Within ωB97M-V/SMD//B3LYP-D4, the aqueous cleavage of the Si-N bond of Si(NH2)3-NH2 (a cluster model of silicon nitride) by water (helped by ethylenediamine) (3 further explicit waters, etchant at 1 mol/L, associative path) (remark: this method missed its lab check) is found to have an electronic energy of the product complex relative to the separated reactants of -92.0 kJ/mol. Cl on C's site next to interstitial O in 4H-SiC in P63mc (4H polytype, charge 0, spin 1/2, on the quasi-cubic site of C, about Cs symmetry, nucleus: O with 3 Si at 1.68 to 1.99 Å, part of the defect, 3.91 Å from the atom with the most spin) was studied in HSE06, where its isotropic ¹⁷O hyperfine coupling a equals -2.34 MHz, its axial ¹⁷O hyperfine coupling b (A∥ = a + 2b) equals -0.17 MHz, its quadrupole coupling eQVzz/h of ¹⁷O equals 4.80 MHz, its field-gradient asymmetry η equals 0.82, its net spin on the atom (in its Voronoi cell) equals 0.001 electrons and its net p spin on the atom (in its PAW sphere) equals 0.001 electrons. Within optB88-vdW//rev-vdW-DF2, dissociation of adsorbed SiF$_2$N(CH$_3$)$_2$ into SiFN(CH$_3$)$_2$* and F* on Si-terminated TaSi$_2$(10$\bar{1}$2) (remark: the same calculation in rev-vdW-DF2 missed its lab check) is found to have an activation barrier from the adsorbed reactant of 1.16 eV. adsorbed NH$_2$ on a bare monoclinic HfO$_2$ ($\bar{1}$11) surface (molecular adsorbate, areal density 0.76 nm⁻²) was studied in r2SCAN+rVV10 (remark: not checked against measurements), where its adsorption energy (negative if bound) equals -1.36 eV. oxygen vacancy in TiN(001)/a-Al$_2$O$_3$/TiN(001) stack with oxygen content raised by 5.2 atoms per nm² (distance to the outermost electrode plane 9.3 Å, interface 2, in am-Al$_2$O$_3$, coordination 4 Al, sheet density 8.6×10¹³ cm⁻²) was studied in r2SCAN (remark: one site in one model; includes a wider rearrangement of the stack; a lone defect's would differ; not checked against measurements), where its formation energy at the electrode's Fermi level (against O2 molecules) equals 3.94 eV, its scavenging energy to move this site's O into the electrode (negative if favourable) (between the electrode's inner atoms) equals 5.44 eV and its scavenging energy to move this site's O into the electrode (negative if favourable) (in a vacancy of N that the electrode already has) equals -0.92 eV. one Cu atom filling a single Si vacancy in the top atomic layer of the Si-terminated (111) facet of CoSi$_2$ was studied in rev-vdW-DF2 (remark: this method missed its lab check on pure metals; the thin clean slab is slightly more stable with its upper planes slid), where its substitution energy (Cu taken from solid Cu, Si returned to solid Si) equals 1.41 eV and its segregation energy (from the like site 6.1 Å deep, negative if this site is favored) equals 0.18 eV. Within PBE0-D3(BJ), the gas-phase reaction Se(nPr)2 → SeH(nPr) + propene (remark: not checked against measurements) is found to have a reaction enthalpy at 298 K of 93.0 kJ/mol and a reaction entropy at 298 K and 1 bar of 184 J/(mol K). gaseous CClBr2I (name: dibromochloroiodomethane) was studied in B2GP-PLYP-D3(BJ)//ωB97X-D3(BJ) (remark: not checked against measurements), where its vertical electron affinity equals 0.89 eV, its adiabatic electron affinity equals 1.79 eV and its anion vertical detachment energy equals 2.67 eV.